First-principles data

At the PBE level, GaAlPSb [Pmm2] shows a ΔE_f of -0.30 eV per atom.

According to PW91, Ge₅Sn₇ [P3m1] has a ΔE_f of 0.08 eV per atom.

According to MACE-MPA-0 (machine-learned potential), CoNiC2 [Amm2] has a ΔE_f of 0.62 eV per atom.

At the LDA level, Ca₃F₂Br₄ [I4/mmm] shows a ΔE_f of -2.77 eV per atom.

According to PW91, ordered Hf₀.₅Ti₀.₅Si [Cmmm] (remark: doubtful: it includes the strain energy of another functional's geometry) has a ΔE_f of -0.44 eV per atom.

At the PBE level, Ni2STe [P-6m2] shows a ΔE_f of -0.15 eV per atom.

According to PBE, K₂Ni₁₂As₇ [P6̄] has a ΔE_f of -0.26 eV per atom.

According to PBEsol, AlB₇As₈ [Imm2] (remark: doubtful: it includes the strain energy of another functional's geometry) has a ΔE_f of 0.54 eV per atom.

At the rev-vdW-DF2 level, ZnGe₂SnO₅ [P3m1] shows a ΔE_f of -1.27 eV per atom.

At the PET-OMat-S (machine-learned potential) level, PbSiGe₂ [P3m1] shows a ΔE_f of 0.25 eV per atom.

At the AM05 level, rock salt tantalum monocarbide [Fm3̄m] shows a ΔE_f of -0.67 eV per atom. Experimentally, it has a formation enthalpy of -34 kcal/mol (cubic face-centered).

At the PBE+D3(BJ) level, VW₂NbS₈ [P3m1] shows a ΔE_f of -1.00 eV per atom.

At the r²SCAN level, CsTe2Se6 [R-3m] shows a ΔE_f of -0.09 eV per atom.

At the MACE-MPA-0 (machine-learned potential) level, Al5BSb6 [P3m1] shows a ΔE_f of 0.01 eV per atom.

According to PBEsol, HfZr₂SiO₈ [I4̄] has a ΔE_f of -3.40 eV per atom.

According to PBE, GeGaInSe4 [I-4m2] (remark: doubtful: it includes the strain energy of another functional's geometry) has a ΔE_f of -0.25 eV per atom.

At the PBEsol level, OsGe [P2₁3] shows a ΔE_f of 0.07 eV per atom.

According to r²SCAN+rVV10, LaYO3 [P3m1] has a ΔE_f of -3.85 eV per atom.

At the PET-MAD-S 1.6 (machine-learned potential) level, ScTaP₂Cl₂ [P2/m] (remark: doubtful: it includes the strain energy of another functional's geometry) shows a ΔE_f of -0.89 eV per atom.

At the PBEsol level, Sr₂LaIn [Fm3̄m] shows a ΔE_f of -0.04 eV per atom.

At the r²SCAN level, Cu₃TaAs₂I₂ [Imm2] (remark: doubtful: it includes the strain energy of another functional's geometry) shows a ΔE_f of 0.06 eV per atom.

At the vdW-DF-cx level, AuAgSn₂ [P3̄m1] shows a ΔE_f of -0.05 eV per atom.

According to PBE, BaMnPbAs [Imm2] has a ΔE_f of -0.36 eV per atom.

According to AM05+SOC, ordered Ge₀.₁₂₅Si₀.₈₇₅ [P4̄3m] (remark: doubtful: it includes the strain energy of another functional's geometry) has a ΔE_f of 0.01 eV per atom.

According to PBE, ordered ReS₁.₅Se₀.₅ [Pm] (remark: doubtful: it includes the strain energy of another functional's geometry) has a ΔE_f of -0.33 eV per atom.

According to PW91, a freestanding sheet of W₃S₅Se (remark: doubtful: it includes the strain energy of another functional's geometry) has a ΔE_f of -0.78 eV per atom.

According to MACE-MPA-0 (machine-learned potential), NdCoAl4 [Pmma] has a ΔE_f of -0.52 eV per atom.

According to revPBE, NiCu₂Al [F4̄3m] has a ΔE_f of -0.27 eV per atom.

According to PET-OMat-S (machine-learned potential), In₂GaNSb₂ [Imm2] (remark: doubtful: it relaxed to a cell whose proportions differ from the given one's by over 8%) has a ΔE_f of 0.08 eV per atom.

At the r²SCAN+D3(BJ)-ATM+SOC level, MoReS2Te2 [P-6m2] (remark: doubtful: it includes the strain energy of another functional's geometry) shows a ΔE_f of -0.30 eV per atom.

At the PET-OMat-S (machine-learned potential) level, Zr2WC [P63/mmc] shows a ΔE_f of -0.17 eV per atom.

According to PET-OMat-S (machine-learned potential), ordered Hg₀.₅Cd₀.₅Te [P4̄m2] has a ΔE_f of -0.31 eV per atom.